Simulation summary

* Ac6IrI10 (P-1): r2SCAN+rVV10 formation energy per atom -1.55 eV atom⁻¹
* Sr2FeUO6 (P21/c): r2SCAN+U formation energy per atom -3.00 eV atom⁻¹
* orthorhombic F1 Mo3 O5 (No. 31): DFT (PBE) formation energy per atom -1.85 eV atom⁻¹
* monoclinic Fe2 O3 (No. 12): r2SCAN+U+rVV10 formation energy per atom -1.66 eV atom⁻¹; vs experiment: Fe2 O3 (α, R-3c): formation enthalpy -824.2 kJ/mol (298 K)
* tetragonal Ni1 Rh1 Si2 Sr1 (No. 119): r2SCAN meta-GGA formation energy per atom -0.72 eV atom⁻¹
* Th6Mn23-type Zr₆Fe₂₃: r2SCAN meta-GGA formation energy per atom -0.13 eV atom⁻¹
* Tm3AuO (Pm-3m): DFT (PBE) formation energy per atom -1.48 eV atom⁻¹
* rhombohedral Ge1 O3 Ti1 (No. 148): r2SCAN meta-GGA formation energy per atom -2.45 eV atom⁻¹
* tetragonal F11 Rb7 V2 (No. 139): r2SCAN+U formation energy per atom -2.98 eV atom⁻¹
* monoclinic F6 Fe1 Mg1 (No. 5): r2SCAN+U formation energy per atom -2.67 eV atom⁻¹
* tetragonal F1 S1 Sm1 (No. 129): DFT (PBE) formation energy per atom -3.00 eV atom⁻¹
* orthorhombic Cr1 Gd2 K1 S5 (No. 63): DFT (PBE) formation energy per atom -1.51 eV atom⁻¹
* rhombohedral La1 Mg3 Sb3 (No. 160): r2SCAN+rVV10 formation energy per atom -0.77 eV atom⁻¹
* rhombohedral O1 S1 Zr1 (No. 166): r2SCAN+rVV10 formation energy per atom -2.77 eV atom⁻¹
* orthorhombic Li1 N3 Si2 (No. 36): HSE06 hybrid DFT formation energy per atom -1.23 eV atom⁻¹
* tetragonal As1 Ir1 La1 (No. 109): r2SCAN meta-GGA formation energy per atom -1.18 eV atom⁻¹
* rhombohedral As2 K5 (No. 166): r2SCAN+rVV10 formation energy per atom -0.48 eV atom⁻¹
* KIrB (P63/mmc): r2SCAN meta-GGA formation energy per atom -0.10 eV atom⁻¹
* monoclinic In1 K1 Pt2 S6 (No. 12): r2SCAN meta-GGA formation energy per atom -0.74 eV atom⁻¹
* alpha-PbO2-type TiO₂: HSE06 hybrid DFT formation energy per atom -3.18 eV atom⁻¹; vs experiment: TiO2 (tetragonal): formation enthalpy -3.266 eV/atom (298 K)
* tetragonal B1 Li1 Mg1 N2 (No. 119): r2SCAN meta-GGA formation energy per atom -1.08 eV atom⁻¹
* monoclinic Mn1 O3 Y1 (No. 11): r2SCAN+U formation energy per atom -2.99 eV atom⁻¹
* trigonal As1 Hg3 I1 Se4 (No. 159): r2SCAN+D4 formation energy per atom -0.20 eV atom⁻¹
* RbLuTe2 (R-3m): DFT (PBE) formation energy per atom -1.32 eV atom⁻¹